## Ti3Nb2Ge3 in P63/mcm, substitutional Ta on the Ti site (TaTi), sublattice concentration 1/12
r2SCAN results
ΔE_sub: 0.78 eV

## Zr3Ir2NiZn2Ga in Cm, Hf substituting for Zr (site 1 of 2), 1 in 9
TPSS results
remark: doubtful: it includes the strain energy of another functional's geometry
ΔE_sub: -0.01 eV

## GaB2P2Sb in P3m1, substitutional Si on the P site (SiP) (next to 3 B and 1 Ga), sublattice concentration 1/8
HSE06 results
remark: doubtful: it includes the strain energy of another functional's geometry
ΔE_sub: 0.43 eV

## Ba2SrMgO in P4/mmm, substitutional Y on the Ba site (YBa), sublattice concentration 1/12
r2SCAN results
ΔE_sub: -0.22 eV

## TiSi2-type RuAl2, substitutional Fe on the Al site (FeAl), sublattice concentration 1/32
r²SCAN+rVV10 results
ΔE_sub: 1.87 eV

## YAG (Y3Al5O12) in Ia-3d, Hf substituting for Y, 1 in 12
TM results
remark: doubtful: it includes the strain energy of another functional's geometry
ΔE_sub: 2.43 eV

## Sr4SbAs in P4/mmm, Ca substituting for Sr, 1 in 16
WC results
remark: doubtful: it includes the strain energy of another functional's geometry
ΔE_sub: -0.05 eV

## FeB in Cmcm, Mo substituting for Fe, 1 in 12
N12 results
remark: doubtful: it includes the strain energy of another functional's geometry
ΔE_sub: 0.63 eV

## MnFe4B2P in Fmmm, substitutional Se on the P site (SeP), sublattice concentration 1/4
PET-OMat-S (machine-learned potential) results
ΔE_sub: 2.13 eV

## InSb-IV in Cmcm, Ru substituting for In (site 1 of 2), 1 in 12
PET-OMAD-S (machine-learned potential) results
remark: doubtful
ΔE_sub: 1.01 eV

## Pb2SeTe in P2/m, I substituting for Se (site 2 of 2), 1 in 6
TPSS results
remark: doubtful: it includes the strain energy of another functional's geometry
ΔE_sub: 0.55 eV

## SiS2 in P21/c, Zn substituting for Si, 1 in 12
rVV10 results
ΔE_sub: 2.71 eV

## tetragonal PbTiO3, substitutional Se on the Ti site (SeTi), sublattice concentration 1/8
PET-OMat-S (machine-learned potential) results
ΔE_sub: 7.56 eV

## GaAlBN3 in P21, Ge substituting for B, 1 in 6
MACE-MPA-0 (machine-learned potential) results
ΔE_sub: 2.36 eV

## ZrSnS3Se in Pmn21, substitutional In on the Sn site (InSn), sublattice concentration 1/4
r²SCAN+D3(BJ) results
ΔE_sub: 0.38 eV

## Mn2CoAl in F-43m, Zr substituting for Mn (next to 4 Co and 4 Mn), 1 in 16
PBEsol results
remark: doubtful
ΔE_sub: 0.52 eV

## NaCl-type MgSe, substitutional Ta on the Mg site (TaMg), sublattice concentration 1/27
PBEsol results
ΔE_sub: 3.65 eV

## Ag2MnGeS4 in I-4, P substituting for S, 1 in 16
r2SCAN results
ΔE_sub: 1.63 eV

## BeGePAs in Cc, substitutional Sb on the P site (SbP), sublattice concentration 1/8
MACE-MPA-0+D3(BJ) (machine-learned potential) results
ΔE_sub: 1.09 eV

## Cu6Zn3Sn3S8Se4 in Cm, substitutional Cd on the Zn site (CdZn) (site 1 of 3), sublattice concentration 1/6
r2SCAN results
ΔE_sub: 0.36 eV

## L12 AuCu3 in Pm-3m, substitutional Al on the Cu site (AlCu), sublattice concentration 1/24
r²SCAN+rVV10+SOC results
remark: doubtful: it includes the strain energy of another functional's geometry
ΔE_sub: -0.79 eV

## hexagonal Sb2Te in P-3m1, In substituting for Sb (site 2 of 3), 1 in 24
r²SCAN+rVV10 results
ΔE_sub: -0.68 eV

## Ba6Pt2PdAu in R3, Cu substituting for Pt (site 1 of 2), 1 in 6
MACE-MPA-0 (machine-learned potential) results
ΔE_sub: 1.75 eV

## Sc3CoAl5 in Amm2, substitutional Ir on the Co site (IrCo), sublattice concentration 1/4
PET-OMat-S (machine-learned potential) results
ΔE_sub: -1.24 eV

## SrPdAgGe2 in I-4m2, substitutional Zn on the Pd site (ZnPd), sublattice concentration 1/5
SOGGA results
remark: doubtful: it includes the strain energy of another functional's geometry
ΔE_sub: 0.58 eV

## double perovskite Sr2AlTaO6 in Fm-3m, Ag substituting for Ta, 1 in 4
PBEsol results
ΔE_sub: 12.71 eV

## MgLa2InN in P4/mmm, substitutional Fe on the Mg site (FeMg), sublattice concentration 1/6
SevenNet-l3i5 (machine-learned potential) results
ΔE_sub: 1.22 eV

## K2NaZnF6 in I4/m, Rb-for-K substitution, 1 in every 6 substituted
r2SCAN results
remark: doubtful
ΔE_sub: -0.01 eV

## Sn3Si4Ge7 in Imm2, substitutional Pb on the Si site (PbSi) (site 4 of 4), sublattice concentration 1/8
HSE06 results
ΔE_sub: 0.58 eV

## Cs2AuBi in Cmcm, substitutional Sb on the Bi site (SbBi), sublattice concentration 1/8
r2SCAN results
ΔE_sub: -0.34 eV

## L12 Ag3In, substitutional Ga on the In site (GaIn), sublattice concentration 1/8
PET-OMat-S (machine-learned potential) results
ΔE_sub: 0.18 eV

## Ba3Al5 in P63/mmc, substitutional Ga on the Al site (GaAl) (3-fold site), sublattice concentration 1/20
HSE06 results
ΔE_sub: -0.43 eV